Calculated properties

| Compound | Space group | System | Functional | Average κ_L at 200 K (MLIP, BTE) [W/(m·K)] | MLIP-BTE lattice thermal conductivity κ_L in the best-conducting direction at 200 K [W/(m·K)] | Phonon thermal conductivity κ_ph in the direction where it is lowest, from the Boltzmann equation with an ML potential at 200 K [W/(m·K)] | κ_L anisotropy (max/min) at 200 K from the phonon BTE with an ML potential | Average lattice thermal conductivity without isotope scattering at 200 K from the Boltzmann transport equation with a machine-learned interatomic potential [W/(m·K)] | Mean ratio of phonon linewidth to phonon frequency at 200 K from the Boltzmann equation with MLIP force constants [%] |
|---|---|---|---|---|---|---|---|---|---|
| Tl2TeSe4 | No. 12 | temperature: 200 | Boltzmann equation in PET-MAD, on a structure that the potential relaxed and DFT didn't | 0.54 | 0.68 | 0.39 | 1.75 | 0.55 | 5.6 |